First-principles data

hydrolysis of the Ge–S bond in the GeS₂ cluster model GeH₂(OH)-SGeH₃ by H2O in aqueous solution, +3 explicit H2O, pure H2O, associative by ωB97M-V/C-PCM//B3LYP-D4 (remark: this method missed its lab check; in ωB97M-V/SMD it lies below a neighboring minimum, so is no barrier from that side) -> Gibbs free energy of the first transition state (Ge-O bond formation and 2 H transfers) relative to the separated reactants at 25 °C 85.7 kJ/mol
aqueous scission of the germanium–oxygen bond in GeH(SiH₃)₂-OH (a molecular model for SiGe) by HF in the presence of H₃O⁺, 3 more waters included explicitly, 1 mol dm⁻³ etchant with its components already associated, proceeds associatively by ωB97M-V/SMD//B3LYP-D4 (remark: this method missed its lab check) -> Gibbs free energy of the first transition state (Ge-F bond formation and H transfer) relative to the separated reactants at 25 °C 7.0 kJ/mol, relative Gibbs energy of the intermediate adduct (25 °C, separated reactants taken as zero) 1.8 kJ/mol, G_rel of the product complex (25 °C, reference: infinitely separated reactants) 2.5 kJ/mol
aqueous oxidation of the Ge-Ge bond of Ge(OGeH3)2(GeH3)-GeH3 (a cluster model of germanium under its native oxide) by H2O2, stepwise oxidative pathway, 1 M etchant, 3 added explicit waters by PBE0-D3(BJ)/SMD//B3LYP-D4 (remark: this method missed its lab check; in ωB97M-V/SMD it lies below a neighboring minimum, so is no barrier from that side) -> Gibbs free energy of the first transition state (Ge-O bond formation and 2 H transfers) relative to the separated reactants at 25 °C 78.8 kJ/mol
NH₂O⁻ attack on Si(OSiH₃)₂(SiH₃)–H (molecular model of native silicon oxide) in water with rupture of the Si–H bond, 3 additional explicit water molecules, 1 M etchant, associative mechanism by PBE0-D3(BJ)/SMD//B3LYP-D4 (remark: this method missed its lab check; no saddle was found, so a constrained structure stands in for it) -> relative Gibbs energy of TS1 (Si-O formation, 25 °C, separated reactants taken as zero) 29.6 kJ/mol
aqueous oxidation of an edge Si(OH)₂-Si linkage in an H-terminated 10-atom Si cluster that represents the (100) surface, by H₂O₂ in the presence of HF, stepwise oxidation by 1 molar preassociated etchant with 3 added explicit waters by LC-ωPBE-D3(BJ)/SMD//B3LYP-D4 (remark: this method missed its lab check; in ωB97M-V/SMD it lies below a neighboring minimum, so is no barrier from that side) -> Gibbs free energy of the first transition state (Si-O bond formation and H transfer) relative to the separated reactants at 25 °C 61.0 kJ/mol
HF₂⁻ attack on Si(OSiH₃)₂(SiH₃)–H (molecular model of native silicon oxide) in water with rupture of the Si–H bond, 3 additional explicit water molecules, 1 M etchant, associative mechanism by PBE0-D3(BJ)/SMD//B3LYP-D4 (remark: this method missed its lab check) -> Gibbs free energy of the first transition state (Si-F bond formation and H transfer) relative to the separated reactants at 25 °C 55.0 kJ/mol, relative Gibbs energy of the intermediate adduct (25 °C, separated reactants taken as zero) 39.2 kJ/mol, ΔG(TS2, Si–H cleavage + H transfer) vs. separated reactants at 25 °C 60.8 kJ/mol
Ge-Si bond breaking by H2O, with assistance from NH₃, in the water-solvated Ge(SiH₃)₂(OH)-SiH₃ cluster model of SiGe, 3 additional explicit water molecules, 1 M etchant, associative mechanism by PBE0-D3(BJ)/SMD//B3LYP-D4 (remark: this method missed its lab check; in ωB97M-V/SMD it lies below a neighboring minimum, so is no barrier from that side) -> Gibbs free energy of the first transition state (Ge-O bond formation and H transfer) relative to the separated reactants at 25 °C 41.9 kJ/mol
aqueous-phase scission of the germanium–silicon bond in Ge(OH)F₂-SiH₃ (a molecular model for SiGe) by the F⁻ ion, 3 additional explicit water molecules, 1 M etchant, associative mechanism by PBE0-D3(BJ)/SMD//B3LYP-D4 (remark: this method missed its lab check; no saddle was found, so a constrained structure stands in for it) -> relative Gibbs energy of TS1 (Ge-F formation, 25 °C, separated reactants taken as zero) 22.9 kJ/mol